Simulation summary

At the r²SCAN level, NbO3Sr (Pnma, No. 62) (structure optimized with r2SCAN, axes chosen so that b > c > a) shows a ballistic conductance per area (across the (111) plane) of 0.499 ×10¹⁵ S/m².
At the LAK level, TaRuB (Pmma) (r2SCAN structure, axes b < c < a) shows a ballistic conductance per area (across the (001) plane) of 0.202 ×10¹⁵ S/m², a ballistic conductance per area (across the (100) plane) of 0.399 ×10¹⁵ S/m², a ballistic conductance per area (across the (010) plane) of 0.870 ×10¹⁵ S/m², a ballistic conductance per area (across the (110) plane) of 0.844 ×10¹⁵ S/m², a ballistic conductance per area (across the (101) plane) of 0.274 ×10¹⁵ S/m² and a ballistic conductance per area (across the (011) plane) of 0.781 ×10¹⁵ S/m².
At the GGA-PBEsol level, NbO (Pm-3m) (r2SCAN structure) shows a ballistic conductance per area (across the (001) plane) of 0.745 ×10¹⁵ S/m², a ballistic conductance per area (across the (110) plane) of 0.724 ×10¹⁵ S/m² and a ballistic conductance per area (across the (111) plane) of 0.709 ×10¹⁵ S/m².
According to LAK, Au3LiSn4 (P6_3mc, No. 186) (geometry optimized at the r²SCAN level) has a ballistic conductance per area (across the (0001) plane) of 0.232 ×10¹⁵ S/m², a ballistic conductance per area (across the (10-10) plane) of 0.418 ×10¹⁵ S/m², a ballistic conductance per area (across the (11-20) plane) of 0.422 ×10¹⁵ S/m² and a ballistic conductance per area (across the (10-11) plane) of 0.418 ×10¹⁵ S/m².
At the r2SCAN+SOC level, Bi2Ge3Te6 (R3m) (r2SCAN structure) (remark: without dispersion, so weakly bound layers or chains may lie too far apart; its Fermi surface is small, so slight doping could change this greatly; it has a gap, or nearly one, in some functional, so may be no metal) shows a ballistic conductance per area (across the (0001) plane) of 0.0128 ×10¹⁵ S/m², a ballistic conductance per area (across the (10-10) plane) of 0.0219 ×10¹⁵ S/m², a ballistic conductance per area (across the (11-20) plane) of 0.0224 ×10¹⁵ S/m² and a ballistic conductance per area (across the (10-11) plane) of 0.0219 ×10¹⁵ S/m².
According to LAK, Zr3Al3C5 (P63/mmc) (r2SCAN structure) has a ballistic conductance per area (across the (0001) plane) of 0.0330 ×10¹⁵ S/m², a ballistic conductance per area (across the (10-10) plane) of 0.283 ×10¹⁵ S/m², a ballistic conductance per area (across the (11-20) plane) of 0.285 ×10¹⁵ S/m² and a ballistic conductance per area (across the (10-11) plane) of 0.282 ×10¹⁵ S/m².
According to HSE, Ge3Ti5 (P6_3/mcm, No. 193) (geometry optimized at the r²SCAN level) has a ballistic conductance per area (across the (0001) plane) of 0.343 ×10¹⁵ S/m², a ballistic conductance per area (across the (10-10) plane) of 0.250 ×10¹⁵ S/m², a ballistic conductance per area (across the (11-20) plane) of 0.251 ×10¹⁵ S/m² and a ballistic conductance per area (across the (10-11) plane) of 0.326 ×10¹⁵ S/m².
According to GGA-PBEsol, SbSnTi (Fddd, No. 70) (r²SCAN geometry, a < b < c setting) has a ballistic conductance per area (across the (111) plane) of 0.379 ×10¹⁵ S/m².
At the HSE level, B2LuRu (Pnma, No. 62) (geometry optimized at the r²SCAN level, axis convention b < a < c) shows a ballistic conductance per area (across the (111) plane) of 0.296 ×10¹⁵ S/m².
At the GGA-PBEsol level, PRhZr (Pnma, No. 62) (geometry optimized at the r²SCAN level, axis convention b < a < c) shows a ballistic conductance per area (across the (001) plane) of 0.0602 ×10¹⁵ S/m², a ballistic conductance per area (across the (100) plane) of 0.0563 ×10¹⁵ S/m², a ballistic conductance per area (across the (010) plane) of 0.0577 ×10¹⁵ S/m², a ballistic conductance per area (across the (110) plane) of 0.0569 ×10¹⁵ S/m², a ballistic conductance per area (across the (101) plane) of 0.0570 ×10¹⁵ S/m² and a ballistic conductance per area (across the (011) plane) of 0.0581 ×10¹⁵ S/m².
At the LAK level, β-NbPd3 (r²SCAN meta-GGA geometry, axes labelled b, a, c from longest to shortest) shows a ballistic conductance per area (across the (001) plane) of 0.260 ×10¹⁵ S/m², a ballistic conductance per area (across the (100) plane) of 0.613 ×10¹⁵ S/m², a ballistic conductance per area (across the (010) plane) of 0.205 ×10¹⁵ S/m², a ballistic conductance per area (across the (110) plane) of 0.572 ×10¹⁵ S/m², a ballistic conductance per area (across the (101) plane) of 0.447 ×10¹⁵ S/m² and a ballistic conductance per area (across the (011) plane) of 0.259 ×10¹⁵ S/m².
According to TASK, B2CoMo2 (Immm, No. 71) (remark: not checked against measurements) has a ballistic conductance per area (across the (001) plane) of 0.586 ×10¹⁵ S/m², a ballistic conductance per area (across the (100) plane) of 0.728 ×10¹⁵ S/m², a ballistic conductance per area (across the (010) plane) of 0.801 ×10¹⁵ S/m², a ballistic conductance per area (across the (110) plane) of 0.747 ×10¹⁵ S/m², a ballistic conductance per area (across the (101) plane) of 0.711 ×10¹⁵ S/m² and a ballistic conductance per area (across the (011) plane) of 0.747 ×10¹⁵ S/m².
At the LAK level, NbPtGe (Pnma) (r2SCAN structure, axes b < a < c) shows a ballistic conductance per area (across the (111) plane) of 0.355 ×10¹⁵ S/m².
At the RPBE level, C49 Si2Ti (Cmcm, No. 63) (remark: not checked against measurements) shows a ballistic conductance per area (across the (001) plane) of 0.357 ×10¹⁵ S/m², a ballistic conductance per area (across the (100) plane) of 0.346 ×10¹⁵ S/m², a ballistic conductance per area (across the (010) plane) of 0.215 ×10¹⁵ S/m², a ballistic conductance per area (across the (110) plane) of 0.341 ×10¹⁵ S/m², a ballistic conductance per area (across the (101) plane) of 0.362 ×10¹⁵ S/m² and a ballistic conductance per area (across the (011) plane) of 0.352 ×10¹⁵ S/m².
At the LAK level, Ge2W (Pnma, No. 62) (geometry optimized at the r²SCAN level, axis convention b < a < c) shows a ballistic conductance per area (across the (111) plane) of 0.100 ×10¹⁵ S/m².
According to LAK, Ca5Ir (Pnma, No. 62) (r²SCAN meta-GGA geometry, axes labelled b, a, c from longest to shortest) has a ballistic conductance per area (across the (111) plane) of 0.249 ×10¹⁵ S/m².